Computed values

## K4CdAs2 in R-3m, no. 166
HSE06@PBE results
calculated band gap E_g: 1.25 eV

## ordered Mg0.5Zn0.5S0.625Se0.375 in P3m1, no. 156
SCAN+rVV10 results
hole effective mass m_h* harmonically averaged over directions: 0.492 m₀